Computed values

transition-state theory on rev-vdW-DF2//r2SCAN+rVV10 run on amorphous Si3N4 film surface with NH2 and NH site densities of 4.3 and 4.3 nm⁻², respectively, reaction N-H* + Ru(EtCp)2 → N-Ru(EtCp)* + EtCpH (Ru(EtCp)2 = bis(ethylcyclopentadienyl)ruthenium) at a full inhibitor layer of 1,2-ethanedithiol (bound by ethanedithiol + NH2* → C2H5S2* + NH3; 3.4 per nm²), less one molecule per cell,, in-plane cell area 1.16 nm², pressure of the gas 10 Pa (remark: not checked against measurements; a lower path may exist; an unconfirmed saddle; its edge-sharing tetrahedra may be unusually reactive; one patch of a glass that a learned potential made; the reference layer relaxed to a lower form; the separated products may be too high; the slab has a lower form; with estimated vibrations) finished: log10 of the net rate per site in s⁻¹ at 150 °C, for this reaction in the absence of competing ones = -26.5, log10 of the net rate per site in s⁻¹ at 250 °C, for this reaction in the absence of competing ones = -21.8, log10 of the net rate per site in s⁻¹ at 350 °C, for this reaction in the absence of competing ones = -18.5
transition-state theory on HSE06-D3(BJ)//r2SCAN+rVV10 run on a-SiO2 (4.1 OH/nm²), reaction O-H* + Ru(EtCp)2 → O-Ru(EtCp)* + EtCpH (Ru(EtCp)2 = bis(ethylcyclopentadienyl)ruthenium) at a full inhibitor layer of benzoic acid (bound by PhCOOH + OH* → C7H5O2* + H2O; 3.4 per nm²), less one molecule per cell,, in-plane cell area 1.45 nm², pressure of the gas 10 Pa (remark: not checked against measurements; one patch of a glass that a learned potential made; the slab has a lower form; with estimated vibrations) finished: log10 of the net rate per site in s⁻¹ at 150 °C, for this reaction in the absence of competing ones = -38.2, log10 of the net rate per site in s⁻¹ at 250 °C, for this reaction in the absence of competing ones = -31.4, log10 of the net rate per site in s⁻¹ at 350 °C, for this reaction in the absence of competing ones = -26.9
transition-state theory on rev-vdW-DF2//r2SCAN+rVV10 run on TiN(111), with a full layer of O in the places of the next N, and H on one O in three, carrying the product of Ru(chd)(CO)3 → Ru(chd)(CO)2* + CO, reaction Ru(chd)(CO)2* + H2 → RuH(chd)(CO)2* + H* (with that H on an atom that held the fragment), in-plane cell area 0.93 nm², pressure of the gas 10 Pa (remark: not checked against measurements; other bonds change too; the product can fall back, so it assumes a further step that takes 1 s; with estimated vibrations) finished: log10 of the net rate per site in s⁻¹ at 150 °C, for this reaction in the absence of competing ones = -15.8, log10 of the net rate per site in s⁻¹ at 250 °C, for this reaction in the absence of competing ones = -14.8, log10 of the net rate per site in s⁻¹ at 350 °C, for this reaction in the absence of competing ones = -14.2, log10 of the net rate per site in s⁻¹ at 450 °C, for this reaction in the absence of competing ones = -13.7
transition-state theory on optB88-vdW//r2SCAN+rVV10 run on bare Ru(0001), reaction Al(iBu)3 → Al(iBu)2* + iBu* (Al(iBu)3 = triisobutylaluminium) at a full inhibitor layer of (dimethylamino)trimethylsilane (bound by SiMe3(NMe2) → SiC5H14N* + ½ H2; 1.9 per nm²), less one molecule per cell,, 1.57 nm² cell, gas at 10 Pa (remark: not checked against measurements; from a constrained structure, not a true saddle; with estimated vibrations) finished: log10 of the net rate per site in s⁻¹ at 150 °C, for this reaction in the absence of competing ones = 2.9, log10 of the net rate per site in s⁻¹ at 250 °C, for this reaction in the absence of competing ones = 2.3, log10 of the net rate per site in s⁻¹ at 350 °C, for this reaction in the absence of competing ones = 1.9
transition-state theory on optB88-vdW//r2SCAN+rVV10 run on hydroxylated (-111) surface of monoclinic ZrO2, with 4.5 bridging OH groups per nm², reaction O-H* + Ru(EtCp)(dmpd) → O-Ru(EtCp)* + Hdmpd (Ru(EtCp)(dmpd) = (2,4-dimethylpentadienyl)(ethylcyclopentadienyl)ruthenium), in-plane cell area 1.33 nm², pressure of the gas 10 Pa (remark: r2SCAN+rVV10 missed its lab check on sticking probabilities) finished: log10 of the net rate per site in s⁻¹ at 150 °C, for this reaction in the absence of competing ones = -3.7, log10 of the net rate per site in s⁻¹ at 250 °C, for this reaction in the absence of competing ones = -3.0, log10 of the net rate per site in s⁻¹ at 350 °C, for this reaction in the absence of competing ones = -2.5, log10 of the net rate per site in s⁻¹ at 450 °C, for this reaction in the absence of competing ones = -2.1
transition-state theory on optB88-vdW//r2SCAN+rVV10 run on bare Cu(111) slab, reaction Ta(NtBu)(NMe2)3 → Ta(NtBu)(NMe2)2* + NMe2* (Ta(NtBu)(NMe2)3 = (tert-butylimido)tris(dimethylamido)tantalum) at a full inhibitor layer of butanethiol (bound by BuSH → C4H9S* + ½ H2; 6.1 per nm²), less one molecule per cell,, in-plane cell area 1.48 nm², pressure of the gas 10 Pa (remark: not checked against measurements; a product has no bond to the surface, and might desorb; a surface atom is drawn up, over an unknown barrier; an inhibitor lifts off the surface, over an unknown barrier; an unconfirmed saddle; includes a rearrangement of the surface; the inhibitors move aside, over an unknown barrier; the product can fall back, so it assumes a further step that takes 1 s; with estimated vibrations) finished: log10 of the net rate per site in s⁻¹ at 150 °C, for this reaction in the absence of competing ones = -24.5, log10 of the net rate per site in s⁻¹ at 250 °C, for this reaction in the absence of competing ones = -22.9, log10 of the net rate per site in s⁻¹ at 350 °C, for this reaction in the absence of competing ones = -21.8
transition-state theory on HSE06-D3(BJ)//r2SCAN+rVV10 run on surface-chlorinated (-111)-oriented monoclinic HfO2 carrying 2.3 terminally bound and 6.9 bridge-bonded Cl per nm², reaction Cl* + Hf(OtBu)4 → OtBu* + HfCl(OtBu)3 (Hf(OtBu)4 = tetrakis(tert-butoxo)hafnium), in-plane cell area 1.31 nm², pressure of the gas 10 Pa (remark: r2SCAN+rVV10 missed its lab check on sticking probabilities; a higher saddle may lie on the way; crowded by its periodic images; includes the strain of a crowded layer) finished: log10 of the net rate per site in s⁻¹ at 150 °C, for this reaction in the absence of competing ones = -23.0, log10 of the net rate per site in s⁻¹ at 250 °C, for this reaction in the absence of competing ones = -19.9, log10 of the net rate per site in s⁻¹ at 350 °C, for this reaction in the absence of competing ones = -17.7, log10 of the net rate per site in s⁻¹ at 450 °C, for this reaction in the absence of competing ones = -16.2
transition-state theory on rev-vdW-DF2//r2SCAN+rVV10 run on model of the native oxide film on cobalt, wurtzite CoO(0001) with bridging OH at a surface density of 5.7 nm⁻², reaction O-H* + HfCl4 → O-HfCl3* + HCl at a full inhibitor layer of (dimethylamino)trimethylsilane (bound by SiMe3(NMe2) + H* → SiC3H9* + C2H7N; 2.8 per nm²), less one molecule per cell,, in-plane cell area 1.40 nm², pressure of the gas 10 Pa (remark: not checked against measurements; from a constrained structure, not a true saddle; the products lie above the transition state; this method nearly closes the oxide's gap; with estimated vibrations) finished: log10 of the net rate per site in s⁻¹ at 150 °C, for this reaction in the absence of competing ones = 0.8, log10 of the net rate per site in s⁻¹ at 250 °C, for this reaction in the absence of competing ones = 3.5, log10 of the net rate per site in s⁻¹ at 350 °C, for this reaction in the absence of competing ones = 4.1
transition-state theory on r2SCAN+rVV10 run on bare Mo(110) slab, reaction Mo(CO)6 → Mo(CO)5* + CO* at a full inhibitor layer of N,N-dimethylaniline (bound by PhNMe2 → C8H10N* + ½ H2; 2.0 per nm²), in-plane cell area 1.54 nm², pressure of the gas 10 Pa (remark: not checked against measurements; from a constrained structure, not a true saddle; other bonds change too; with estimated vibrations) finished: log10 of the net rate per site in s⁻¹ at 150 °C, for this reaction in the absence of competing ones = 0.9, log10 of the net rate per site in s⁻¹ at 250 °C, for this reaction in the absence of competing ones = 0.1, log10 of the net rate per site in s⁻¹ at 350 °C, for this reaction in the absence of competing ones = -0.5
transition-state theory on optB88-vdW//r2SCAN+rVV10 run on bare W(110) slab, reaction [C11H26NSi]* + Hf(NMe2)4 → NMe2* + [C11H26NSi]Hf(NMe2)3* (Hf(NMe2)4 = tetrakis(dimethylamido)hafnium) at a full inhibitor layer of (dimethylamino)dimethyl(octyl)silane (bound by SiMe2(nOct)(NMe2) → SiC11H26N* + CH3*; 1.3 per nm²), in-plane cell area 1.48 nm², pressure of the gas 10 Pa (remark: not checked against measurements; from a constrained structure, not a true saddle; its electronic state is in doubt; the final products' energy is unknown; with estimated vibrations) finished: log10 of the net rate per site in s⁻¹ at 150 °C, for this reaction in the absence of competing ones = -27.4, log10 of the net rate per site in s⁻¹ at 250 °C, for this reaction in the absence of competing ones = -23.5, log10 of the net rate per site in s⁻¹ at 350 °C, for this reaction in the absence of competing ones = -20.8
transition-state theory on rev-vdW-DF2//r2SCAN+rVV10 run on bare Ir(111) slab, reaction MoO2Cl2 → MoO2Cl* + Cl* at a full inhibitor layer of (dimethylamino)trimethylsilane (bound by SiMe3(NMe2) → SiC5H14N* + ½ H2; 1.9 per nm²), less one molecule per cell,, in-plane cell area 1.59 nm², pressure of the gas 10 Pa (remark: not checked against measurements; the product can fall back, so it assumes a further step that takes 1 s; with estimated vibrations) finished: log10 of the net rate per site in s⁻¹ at 250 °C, for this reaction in the absence of competing ones = 1.3, log10 of the net rate per site in s⁻¹ at 400 °C, for this reaction in the absence of competing ones = 1.1, log10 of the net rate per site in s⁻¹ at 550 °C, for this reaction in the absence of competing ones = -0.7
transition-state theory on rev-vdW-DF2//r2SCAN+rVV10 run on (0001) face of 4H-SiC with a single OH on every outermost silicon, reaction O-H* + HfCp(NMe2)3 → O-Hf(NMe2)3* + CpH (HfCp(NMe2)3 = (cyclopentadienyl)tris(dimethylamido)hafnium), in-plane cell area 0.98 nm², pressure of the gas 10 Pa (remark: this method missed its lab check on sticking probabilities; on the hexagonally stacked one of this polytype's two terraces; other bonds change too; the saddle may be that of another motion; with estimated vibrations) finished: log10 of the net rate per site in s⁻¹ at 150 °C, for this reaction in the absence of competing ones = -19.3, log10 of the net rate per site in s⁻¹ at 250 °C, for this reaction in the absence of competing ones = -16.3, log10 of the net rate per site in s⁻¹ at 350 °C, for this reaction in the absence of competing ones = -14.3, log10 of the net rate per site in s⁻¹ at 450 °C, for this reaction in the absence of competing ones = -12.8
transition-state theory on ωB97M-V//r2SCAN+rVV10 run on a-InGaZnO4 (6.9 OH/nm²), reaction O-H* + Hf(MeCp)2Me(OMe) → O-Hf(MeCp)2Me* + MeOH (Hf(MeCp)2Me(OMe) = methoxo(methyl)bis(methylcyclopentadienyl)hafnium), in-plane cell area 1.16 nm², pressure of the gas 10 Pa (remark: r2SCAN+rVV10 missed its lab check on sticking probabilities; one patch of a glass that a learned potential made; the slab has a lower form; with estimated vibrations) finished: log10 of the net rate per site in s⁻¹ at 150 °C, for this reaction in the absence of competing ones = 4.1, log10 of the net rate per site in s⁻¹ at 250 °C, for this reaction in the absence of competing ones = 4.1, log10 of the net rate per site in s⁻¹ at 350 °C, for this reaction in the absence of competing ones = 3.6, log10 of the net rate per site in s⁻¹ at 450 °C, for this reaction in the absence of competing ones = 2.7
transition-state theory on rev-vdW-DF2//r2SCAN+rVV10 run on AlN(0001), with NH2 on three in four of the top Al atoms and NH3 on the rest, carrying the product of Mo(PhEt)2 → Mo(PhEt)* + PhEt, reaction Mo(PhEt)* + H2 → Mo(H2)* + PhEt (with the co-reactant's H-H bond parted), in-plane cell area 1.00 nm², pressure of the gas 10 Pa (remark: not checked against measurements; a lower path may exist; from a constrained structure, not a true saddle; its electronic state is in doubt; the polar slab has an unscreened field; the precursor's own reaction is doubtful; with estimated vibrations) finished: log10 of the net rate per site in s⁻¹ at 150 °C, for this reaction in the absence of competing ones = -16.2, log10 of the net rate per site in s⁻¹ at 250 °C, for this reaction in the absence of competing ones = -11.3, log10 of the net rate per site in s⁻¹ at 350 °C, for this reaction in the absence of competing ones = -8.0, log10 of the net rate per site in s⁻¹ at 450 °C, for this reaction in the absence of competing ones = -5.7
transition-state theory on optB88-vdW//r2SCAN+rVV10 run on amorphous RuO2 film on Ru(0001) bearing 3.8 OH/nm² (model of the native oxide on Ru), reaction C6H6N* + H2O → aniline + OH* at a full inhibitor layer of aniline (bound by aniline + OH* → C6H6N* + H2O; 3.8 per nm²), in-plane cell area 1.57 nm², pressure of the gas 10 Pa (remark: r2SCAN+rVV10 missed its lab check on layers' densities and losses; a higher saddle may lie on the way; an upper limit; its electronic state is in doubt; one patch of a glass that a learned potential made) finished: log10 of the net rate per site in s⁻¹ at 150 °C, for this reaction in the absence of competing ones = -5.5, log10 of the net rate per site in s⁻¹ at 250 °C, for this reaction in the absence of competing ones = -3.2, log10 of the net rate per site in s⁻¹ at 350 °C, for this reaction in the absence of competing ones = -2.0, log10 of the net rate per site in s⁻¹ at 450 °C, for this reaction in the absence of competing ones = -1.5
transition-state theory on rev-vdW-DF2//r2SCAN+rVV10 run on a-WO3 with 4.1 OH/nm² (W native oxide model), reaction C2H5O* + H2O → EtOH + OH* at a full inhibitor layer of ethanol (bound by EtOH + OH* → C2H5O* + H2O; 3.4 per nm²), in-plane cell area 1.46 nm², pressure of the gas 10 Pa (remark: r2SCAN+rVV10 missed its lab check on layers' densities and losses; a lower path may exist; one patch of a glass that a learned potential made; the loss may only thin the layer) finished: log10 of the net rate per site in s⁻¹ at 150 °C, for this reaction in the absence of competing ones = -7.7, log10 of the net rate per site in s⁻¹ at 250 °C, for this reaction in the absence of competing ones = -5.6, log10 of the net rate per site in s⁻¹ at 350 °C, for this reaction in the absence of competing ones = -4.2, log10 of the net rate per site in s⁻¹ at 450 °C, for this reaction in the absence of competing ones = -3.1